Computed values

Formula; Space group; Case; Method; Result
PbGe; F-43m; -; MACE-MPA-0 (machine-learned potential); K0 30 GPa
K3P; P63/mmc; +1.8% shear strain between [1-100] and [0001]; PET-MAD-S 1.6 (machine-learned potential); "energy relative to the unstrained structure 0.347 meV per atom; shear stress 0.118 GPa"
AlB5P6; P-62m; at 2 GPa; PBE+D3(BJ); calculated band gap Eg 0.00 eV
KMnTa2O7; Pmc21; -; PBE+U; "a-axis lattice constant 11.06 Å; b-axis lattice constant 5.094 Å; c-axis length 5.336 Å"